Calculated properties

Nb2Co (310) surface (I4/mcm), spin polarization neglected / r²SCAN / workfunction 4.0 eV
BaAg4Ge2 (R-3m), spin-orbit: if heavy / r²SCAN / ω_log (r2SCAN, with any SOC correction) 2.0 meV / clean-limit London penetration depth (r2SCAN, with any spin-orbit correction) 65 nm / ξ_clean (r²SCAN, incl. spin-orbit coupling correction, if any) 238 nm / relative spread of the superconducting gap over the Fermi surface (r2SCAN, with any SOC correction) 72 % / r2SCAN λ⟨ω²⟩ with spin-orbit correction where applied 52 meV² / clean-limit depairing current density 10 MA/cm²